DFT results

* CaLa2RhO6 (space group P21/c): PBEsol+U electronic dielectric constant 6.33, ionic permittivity 16.1, optical index n 2.52, birefringence magnitude 0.087, sub-bandgap reflectance 0.186, electronic polarizability 20.5 Å³ per formula unit
* MnSiN2 (manganese silicon nitride) (space group Pna21): hybrid DFT (HSE06) electronic dielectric constant 5.09, optical index n 2.26, birefringence magnitude 0.019, sub-bandgap reflectance 0.149, electronic polarizability 5.90 Å³ per formula unit
* CrWO4 (space group Cmmm): hybrid DFT (HSE06) electronic dielectric constant 5.94, optical index n 2.44, birefringence magnitude 0.117, sub-bandgap reflectance 0.175, electronic polarizability 9.53 Å³ per formula unit
* Mg2B24C (space group P-4n2): DFT (r2SCAN) electronic dielectric constant 7.81, ionic permittivity 2.37, optical index n 2.80, birefringence magnitude 0.036, sub-bandgap reflectance 0.224, electronic polarizability 33.7 Å³ per formula unit
* CaFe2O12Si4 (space group C2): r2SCAN+U and HSE06 electronic dielectric constant 3.21, ionic permittivity 5.58, optical index n 1.79, birefringence magnitude 0.037, sub-bandgap reflectance 0.080, electronic polarizability 21.8 Å³ per formula unit
* Ba2MoO6Ta (space group Fm-3m): hybrid DFT (HSE06) electronic dielectric constant 5.34, optical index n 2.31, birefringence magnitude 0.000, sub-bandgap reflectance 0.157, electronic polarizability 19.7 Å³ per formula unit
* Y2As4O9 (space group P-1): hybrid DFT (HSE06) electronic dielectric constant 3.67, optical index n 1.92, birefringence magnitude 0.080, sub-bandgap reflectance 0.099, electronic polarizability 24.9 Å³ per formula unit
* Ba2SrTeO6 (space group Fm-3m): hybrid DFT (HSE06) electronic dielectric constant 3.50, optical index n 1.87, birefringence magnitude 0.000, sub-bandgap reflectance 0.092, electronic polarizability 17.3 Å³ per formula unit
* LaScMoO6 (space group P312): hybrid DFT (HSE06) electronic dielectric constant 4.38, optical index n 2.09, birefringence magnitude 0.135, sub-bandgap reflectance 0.125, electronic polarizability 15.7 Å³ per formula unit
* AgF4Pd (space group C2/m): r2SCAN and HSE06 electronic dielectric constant 4.33, ionic permittivity 2.24, optical index n 2.08, birefringence magnitude 0.459, sub-bandgap reflectance 0.123, electronic polarizability 11.1 Å³ per formula unit
* AgBO2 (silver metaborate) (space group C2/c): hybrid DFT (HSE06) electronic dielectric constant 3.31, optical index n 1.82, birefringence magnitude 0.071, sub-bandgap reflectance 0.085, electronic polarizability 4.97 Å³ per formula unit
* W3MoSe2S6 (space group P3m1): hybrid DFT (HSE06) electronic dielectric constant 10.9, optical index n 3.30, birefringence magnitude 1.342, sub-bandgap reflectance 0.286, electronic polarizability 41.1 Å³ per formula unit
* CaO6TeZr (space group P-31c): hybrid DFT (HSE06) electronic dielectric constant 3.39, optical index n 1.84, birefringence magnitude 0.225, sub-bandgap reflectance 0.088, electronic polarizability 13.0 Å³ per formula unit
* LuO3V (space group Pnma): hybrid DFT (HSE06) electronic dielectric constant 4.70, optical index n 2.17, birefringence magnitude 0.054, sub-bandgap reflectance 0.136, electronic polarizability 7.21 Å³ per formula unit
* K2Ni3S4 (space group Fddd): DFT (r2SCAN) electronic dielectric constant 6.44, ionic permittivity 3.18, optical index n 2.54, birefringence magnitude 0.615, sub-bandgap reflectance 0.189, electronic polarizability 28.9 Å³ per formula unit
* La2S6TiV (space group P21/c): hybrid DFT (HSE06) electronic dielectric constant 9.12, optical index n 3.02, birefringence magnitude 0.140, sub-bandgap reflectance 0.252, electronic polarizability 36.8 Å³ per formula unit
* F6InMnMo (space group P-31c): r2SCAN+U and HSE06 electronic dielectric constant 2.55, ionic permittivity 8.06, optical index n 1.60, birefringence magnitude 0.021, sub-bandgap reflectance 0.053, electronic polarizability 13.0 Å³ per formula unit
* SrCu2(BO3)2 (space group I-42m): r2SCAN and HSE06 electronic dielectric constant 3.02, ionic permittivity 3.64, optical index n 1.74, birefringence magnitude 0.238, sub-bandgap reflectance 0.073, electronic polarizability 13.0 Å³ per formula unit
* AsCdPSi (space group Cc): DFT (r2SCAN) electronic dielectric constant 10.4, ionic permittivity 2.53, optical index n 3.23, birefringence magnitude 0.049, sub-bandgap reflectance 0.278, electronic polarizability 16.3 Å³ per formula unit
* Ba3Sr2CaS6 (space group C2/m): hybrid DFT (HSE06) electronic dielectric constant 4.33, optical index n 2.08, birefringence magnitude 0.008, sub-bandgap reflectance 0.123, electronic polarizability 43.8 Å³ per formula unit
* euclase (AlBeHO5Si): DFT (r2SCAN) electronic dielectric constant 2.74, ionic permittivity 3.78, optical index n 1.65, birefringence magnitude 0.019, sub-bandgap reflectance 0.061, electronic polarizability 6.83 Å³ per formula unit; vs experiment: refractive index = 1.65 (euclase, single crystal, at 589 nm, single value for birefringent crystal), size of the birefringence = 0.019 (euclase, single crystal, at 589 nm)
* Ba2MnNbO6 (space group I4/mmm): hybrid DFT (HSE06) electronic dielectric constant 4.94, optical index n 2.22, birefringence magnitude 0.150, sub-bandgap reflectance 0.144, electronic polarizability 18.2 Å³ per formula unit
* C6H12MgO14P2 (space group P-1): r2SCAN and r2SCAN+rVV10 electronic dielectric constant 2.53, ionic permittivity 1.67, optical index n 1.59, birefringence magnitude 0.169, sub-bandgap reflectance 0.052, electronic polarizability 25.3 Å³ per formula unit
* CsGdMo2O8 (space group P2/c): r2SCAN and HSE06 electronic dielectric constant 3.32, ionic permittivity 6.78, optical index n 1.82, birefringence magnitude 0.055, sub-bandgap reflectance 0.085, electronic polarizability 20.6 Å³ per formula unit
* O3Sr2Zn (space group Immm): DFT (r2SCAN) (remark: has imaginary modes) electronic dielectric constant 4.03, optical index n 2.01, birefringence magnitude 0.128, sub-bandgap reflectance 0.112, electronic polarizability 10.7 Å³ per formula unit, highest polar longitudinal optical phonon frequency 593 cm-1
* AgGa4InTe8 (space group C2): r2SCAN and r2SCAN+rVV10 electronic dielectric constant 9.65, ionic permittivity 2.82, optical index n 3.11, birefringence magnitude 0.044, sub-bandgap reflectance 0.263, electronic polarizability 78.4 Å³ per formula unit
* AgBiK2 (space group Cmcm): hybrid DFT (HSE06) electronic dielectric constant 7.34, optical index n 2.71, birefringence magnitude 0.551, sub-bandgap reflectance 0.212, electronic polarizability 22.5 Å³ per formula unit
* GaLiN2Sr (space group C2/m): hybrid DFT (HSE06) electronic dielectric constant 5.24, optical index n 2.29, birefringence magnitude 0.020, sub-bandgap reflectance 0.154, electronic polarizability 9.06 Å³ per formula unit
* gillespite II (BaFeO10Si4): r2SCAN+U and HSE06 electronic dielectric constant 2.59, ionic permittivity 4.92, optical index n 1.61, birefringence magnitude 0.013, sub-bandgap reflectance 0.054, electronic polarizability 18.7 Å³ per formula unit; vs experiment: BaFeO10Si4 (gillespite, P4/ncc): refractive index = 1.62 (at 589 nm, in the basal plane, synthetic), size of the birefringence = 0.002 (single crystal, at 589 nm)
* 1:2 ordered perovskite barium cobalt tantalate: r2SCAN+U and HSE06 electronic dielectric constant 4.33, ionic permittivity 24.0, optical index n 2.08, birefringence magnitude 0.015, sub-bandgap reflectance 0.123, electronic polarizability 25.9 Å³ per formula unit
* O6Pd2Sr3 (space group C2/c): DFT (r2SCAN) electronic dielectric constant 5.19, ionic permittivity 7.40, optical index n 2.28, birefringence magnitude 0.410, sub-bandgap reflectance 0.152, electronic polarizability 21.6 Å³ per formula unit
* C16H12Cl2CoN8 (space group P-1): hybrid DFT (HSE06) electronic dielectric constant 2.84, optical index n 1.69, birefringence magnitude 0.117, sub-bandgap reflectance 0.065, electronic polarizability 39.0 Å³ per formula unit